Simulation summary

LiAgB$_{2}$S$_{4}$ in I$\bar{4}$ by PBEsol → volume per atom 15.1 Å^3/atom
TiZnB in P-3m1 by r²SCAN+rVV10 → volume per atom 12.3 Å^3/atom
MgCd$_{2}$ZnSO$_{3}$ in Pm, +1.6% uniaxial strain parallel to [010] by r²SCAN+rVV10 → volume per atom 15.6 Å^3/atom
CsHSe3 in P21 by r2SCAN → volume per atom 32.0 Å^3/atom